Relaxed structures from a DFT study of the aqueous cleavage of the Si-O bond of Si(OH)3-OGe(OH)3 (a cluster model of SiGe's oxide) by HO2⁻ (keeping its O-O bond); 3 further explicit waters

They can include metastable forms and fragments. Learned potentials proposed many of the starting structures.

The reactants' complex (1 Ge, 13 H, 12 O and 1 Si atoms, charge -1, singlet), relaxed in B3LYP-D4 in a continuum of water:
27
pbc="F F F"
O 0.531 -1.773 -2.226
Ge 0.611 -1.854 -0.437
O 1.555 -3.327 -0.071
O -0.902 -1.877 0.375
O 1.662 -0.484 0.076
Si 1.64 1.141 -0.007
O 0.125 1.658 -0.394
O 2.076 1.832 1.395
O 2.759 1.681 -1.081
O -1.418 -0.045 2.06
O -1.969 1.031 1.272
O -1.057 0.506 -2.505
O 0.626 1.018 3.483
O -2.89 -0.665 -0.923
H 0.002 -0.99 -2.503
H 2.415 -3.337 -0.523
H -1.189 -0.789 1.371
H -0.292 1.314 -1.231
H 1.576 1.554 2.212
H 2.788 1.267 -1.957
H -1.199 1.331 0.722
H -1.849 0.117 -2.038
H -1.392 0.984 -3.278
H 1.066 0.305 3.971
H -0.128 0.579 3.008
H -2.977 0.048 -0.263
H -2.172 -1.227 -0.508

The products' complex (1 Ge, 13 H, 12 O and 1 Si atoms, charge -1, singlet), relaxed in B3LYP-D4 in a continuum of water:
27
pbc="F F F"
O -1.372 0.706 2.569
Ge -0.531 1.627 1.326
O 1.22 1.309 1.468
O -0.938 3.303 1.768
O -1.085 1.27 -0.32
Si 0.809 -1.446 -1.418
O 2.04 -2.244 -2.169
O -0.55 -2.294 -1.78
O 0.763 0.11 -1.691
O 0.931 -1.817 0.246
O 2.093 -1.198 0.855
O -1.405 -1.874 1.772
O 2.475 1.888 -0.817
O -2.652 -0.974 -0.573
H -1.391 -0.266 2.345
H 1.724 1.664 0.679
H -0.561 3.95 1.15
H 2.651 -1.712 -2.698
H -1.387 -1.902 -1.432
H -0.342 0.843 -0.888
H 1.734 -0.319 1.158
H -0.528 -1.921 1.331
H -2.019 -1.72 1.023
H 2.252 2.734 -1.232
H 1.861 1.21 -1.241
H -2.255 -0.073 -0.488
H -3.538 -0.853 -0.944

An intermediate (1 Ge, 13 H, 12 O and 1 Si atoms, charge -1, singlet), relaxed in B3LYP-D4 in a continuum of water:
27
pbc="F F F"
O 0.791 0.308 -2.091
Ge 1.306 1.209 -0.654
O 3.084 1.241 -0.673
O 0.717 2.87 -0.785
O 0.788 0.439 0.839
Si -0.487 -0.471 1.441
O -0.399 -0.844 3.073
O -1.681 -1.136 0.442
O -1.451 0.945 1.734
O 1.815 -2.003 1.537
O 0.464 -2.024 1.01
O 0.957 -2.317 -1.61
O -1.935 2.602 -0.353
O -2.053 0.289 -1.963
H 0.906 -0.679 -1.971
H 3.457 1.643 0.129
H -0.273 2.886 -0.65
H 0.088 -1.659 3.259
H 2.136 -1.131 1.232
H -2.304 0.75 2.147
H 0.772 -2.269 -0.631
H -1.502 -2.033 0.121
H 1.854 -2.674 -1.685
H -1.798 2.05 0.463
H -2.104 1.916 -1.037
H -2.05 -0.239 -1.134
H -1.099 0.331 -2.189
